Simulation summary

(110) MgF2, reaction Mg* + F* + H(Me2amd)(g) → Mg(Me2amd)* + HF(g) (Me2amd = N,N'-dimethylacetamidinate) at a top Mg atom (originally bonded to 5 F), simulation cell with a 1.58 nm² cross-section parallel to the surface; RPBE//r2SCAN+rVV10 (remark: not checked against measurements); reaction energy of the ligand's uptake 1.29 eV
ScF3(100) (6-fold coordinated site), reaction ScBr* + F* + HBr(g) → ScBr2* + HF(g) at a top Sc atom (originally bonded to 6 F), simulation cell with a 1.62 nm² cross-section parallel to the surface; rev-vdW-DF2//r2SCAN+rVV10 (remark: not checked against measurements); reaction energy of the ligand's uptake 0.19 eV